Ag<sub>2</sub>Ga<sub>2</sub>Se<sub>3</sub>S (C2) was studied in hybrid DFT (HSE06), where its E<sub>f</sub> equals -0.59 eV/atom.
Within vdW-DF3-opt2, Hf2NbTe2 (I4/mmm) is found to have an E<sub>f</sub> of -0.58 eV/atom.
Within DFT (r2SCAN), ScRh<sub>4</sub>In<sub>3</sub> (I4/mmm) is found to have an E<sub>f</sub> of -0.72 eV/atom.
Within DFT (r2SCAN), Cu2BeSnS4 (I-42m) is found to have an E<sub>f</sub> of -0.61 eV/atom.